When the reaction Mo(C6H6)2 → C12H11Mo* + H* (by C-H scission) at a full inhibitor layer of aniline (bound by aniline → C6H6N* + ½ H2; 2.0 per nm²), less one molecule per cell, on clean W(110) (1.48 nm² cell) is calculated with r²SCAN+rVV10 (remark: an unconfirmed saddle), the Bader net atomic charge of the reacting W at the saddle point is 0.30 e, the Bader net atomic charge of the reacting C at the saddle point is -0.43 e and the Bader net atomic charge of the reacting H at the saddle point is -0.15 e.

When the reaction O-H* + WCl5 → O-WCl4* + HCl (first ligand exchange) on α-Al2O3(0001), hydroxylated, 15.3 bridging OH groups/nm² (1.37 nm² cell) is calculated with r²SCAN+rVV10 (remark: the saddle covers only part of the step), the Bader net atomic charge on the reacting W atom, transition state is 2.44 e and the Bader net atomic charge on the reacting Cl atom, transition state is -0.60 e.